First-principles data

Calculations on LaCuAlSi2 (I4mm) with rVV10 yield a calculated band gap of 0.0 eV. Calculations on Ga7P2AsSb4 (R3m) with mBEEF yield a calculated band gap of 0.0 eV. Calculations on NaAu3TiS4 (P-43m, #215) with GW (G0W0 from HSE06) yield a calculated band gap of 1.2 eV. With HSE06 hybrid DFT, we obtain for TiV3C4 (Pm-3m, #221) a calculated band gap of 0.0 eV. With PBEsol+SOC, we obtain for C14 Be2V (P63/mmc) a calculated band gap of 0.0 eV. With r2SCAN meta-GGA, we obtain for LaPbSbO6 (P312) (+2% biaxial strain in the (11-20) plane) a calculated band gap of 2.7 eV. With SCAN0, we obtain for NaZnP (P63/mmc, #194) a calculated band gap of 2.9 eV. Calculations on CaAl2Ge2O8 (P-3) with GW (G0W0 from r2SCAN) yield a calculated band gap of 6.9 eV. With HSE06 hybrid DFT, we obtain for ordered CdSi0.5Ge0.5P0.5As1.5 (P1, #1) (fixed Zn2SiGePAs3 cell) a calculated band gap of 1.9 eV. Calculations on Hg3SSe2 (Imm2, #44) (fixed Cd3SSe2 cell) with HSE06 hybrid DFT yield a calculated band gap of 0.0 eV. With PBEsol+U, we obtain for Cu2ZnHfS4 (I-42m, #121) (+1.6% biaxial (001) strain at constant perpendicular cell length) a calculated band gap of 1.5 eV. Calculations on Rb3TaSeTe3 (R3m) with mBJ yield a calculated band gap of 2.0 eV.